{"formula": "Ge(100)-(2×1), with one OH and one H on each dimer, and every OH on the same side of the row", "case": "etch step (*Ge)2(*GeH)Ge(OH) + HBr(g) → (*Ge)2GeBr(OH) + *GeH2 (HBr breaking the Ge-Ge dimer bond), at the Ge that starts bonded to O at 1.80, Ge at 2.44, Ge at 2.45 and Ge at 2.51 Å, whose 2.51 Å bond breaks, 1.28 nm² cell", "xc": "transition-state theory on HSE06-D3(BJ)//r2SCAN+rVV10 with a ωB97M-V cluster correction", "remark": "r2SCAN+rVV10 missed its lab check on barriers; a higher saddle may lie on the way", "log10 of the forward rate per vacant site (s⁻¹) from the gas at a reactant partial pressure of 1 Torr and 250 °C": -6.8, "log10 of the forward rate per vacant site (s⁻¹) from the gas at a reactant partial pressure of 1 Torr and 600 °C": -3.0}
{"formula": "free-standing TiO2(110) thin film (rutile, P42/mnm, 6 cation layers)", "case": "2×1 in-plane supercell, bare slab, 1 Al replacing Ti plus 1 F replacing O in a 38 Å² cell, dopants in the topmost cation layer", "xc": "one-shot HSE06 on r2SCAN+rVV10 orbitals and geometries", "remark": "not checked against measurements; the k-mesh can miss a band edge", "depth of the valence band maximum below the vacuum level of the face near the dopants [eV]": 8.19, "E_vac − E_VBM at the far surface [eV]": 8.27}
{"formula": "an O vacancy near the interface of SiO2 on the polar faces of Al0.25Ga0.75N", "case": "3.0 Å into the amorphous SiO2 from interface 1, the metal face, (0001), of Al0.25Ga0.75N against SiO2, total charge 0, reaction: Si-Si + H2 → Si-H + H-Si", "xc": "HISS + transition-state theory with a kT/h prefactor", "remark": "one path at one site in one model; an end point may not be fully relaxed; not checked against measurements", "log10 of the ZPE-corrected forward rate constant in s⁻¹ at 125 °C": 5.9, "log10 of the ZPE-corrected forward rate constant in s⁻¹ at 400 °C": 9.0, "log10(k_rev/s⁻¹) with zero-point energy correction at 125 °C": -13.3, "log10(k_rev/s⁻¹) with zero-point energy correction at 400 °C": -2.4}
{"formula": "non-crystalline In–Ga–Zn oxide with [In]:[Ga]:[Zn] = 2:3:1", "case": "O atom (neighbours Ga at 1.89 Å (which has 5 O), In at 2.12 Å (5 O), In at 2.34 Å (6 O), In at 2.42 Å (4 O); 2.52 Å from the defect) at an O vacancy (charge 0; the missing O was bonded to 2 In, 1 Ga and 1 Zn; nearest metals In at 1.9 Å, Ga at 2.2 Å, Zn at 2.4 Å, In at 2.8 Å and Ga at 3.5 Å)", "xc": "r2SCAN ΔSCF", "remark": "not checked against measurements; a learned potential made the glass", "core-electron binding energy shift ΔCEBE of O 1s from the O mean in the defect-free film [eV]": 0.13}